Calculated properties

r2SCAN run on reduced-density amorphous InGaZnO4 (ρ = 5.53 g cm⁻³), O atom (bonded to 2 Ga and 1 Zn; 2.82 Å from the defect) at an O vacancy holding one H (charge -1; as H on metal; the missing O was bonded to 1 In, 1 Ga and 1 Zn; nearest metals Ga at 1.8 Å, Zn at 1.9 Å, In at 2.6 Å, Ga at 2.8 Å and Ga at 3.4 Å) (remark: not checked against measurements; a learned potential made the glass; metals trap two of the electrons, and in HSE06 such forms are almost never as stable as charge +1; without the cell's charged background, about 0.2 eV higher per unit of positive charge; with the core hole its sign may differ) finished: ΔE_B(O 1s, initial state) with respect to the pristine-film O average = 0.67 eV, ΔE_B(O 1s, initial state) with respect to the same site in the defect-free cell = 0.29 eV